First-principles data

| formula | system | theory | remark | enthalpy relative to the separated reactants at 298 K [kJ mol⁻¹] |
|---|---|---|---|---|
| product complex for the gas-phase abstraction reaction VOCl3 + SiH3 → VOCl2 + SiH3Cl | spin-1/2 state | PW6B95-D3(BJ)//ωB97X-D3(BJ) | not checked against measurements | -219.0 |
| reactant complex of the gas-phase reaction HfCp2Cl2 + Si(O)(OSiH3)2 → Hf(OSi(OSiH3)2(cyclo[CHCHCHCHCH]))CpCl2 | singlet; second reactant: a molecular model of a silanone, which is an Si=O; surface modeled: silica | r2SCAN-D4//ωB97X-D3(BJ) | not checked against measurements | -75.6 |
| product complex (PC) for the ligand exchange MoOF4(g) + BH3(g) → MoH(O)F3(g) + BH2F(g) | in the singlet electronic state | PBE0-D3(BJ)//ωB97X-D3(BJ) | not checked against measurements | -57.9 |
| the product complex of the gas-phase ligand exchange ScBr3 + AlI3 → ScBr2I + AlBrI2 | singlet | ωB97M-V//ωB97X-D3(BJ) | not checked against measurements | -146.6 |
| product complex of the gas-phase ligand exchange Ru(Me-amd)2(CO)2 + SiH2Cl2 → Ru(Me-amd)Cl(CO)2 + SiH2ClN(C(CH3)(NCH3))(CH3) | singlet; Me-amd: N,N'-dimethylacetamidinate | r2SCAN-D4//ωB97X-D3(BJ) | not checked against measurements | -39.8 |
| product complex (PC) for the ligand exchange AlH(CH3)2(g) + BCl3(g) → AlH(CH3)Cl(g) + BCl2CH3(g) | in the singlet electronic state | ωB97M-V//ωB97X-D3(BJ) | not checked against measurements | -209.4 |
| reactant complex of the gas-phase ligand exchange Ru(Me-amd)2(CO)2 + AlH3 → RuH(Me-amd)(CO)2 + AlH2(Me-amd) | singlet; Me-amd: N,N'-dimethylacetamidinate | r2SCAN-D4//ωB97X-D3(BJ) | not checked against measurements | -118.2 |
| reactant complex for HfCl4 + Si(NH2)4 → Hf(NHSi(NH2)3)Cl3 + HCl in the gas phase | singlet; second reactant: a molecular model of an amino group; surface modeled: silicon nitride | PW6B95-D3(BJ)//ωB97X-D3(BJ) | not checked against measurements | -158.0 |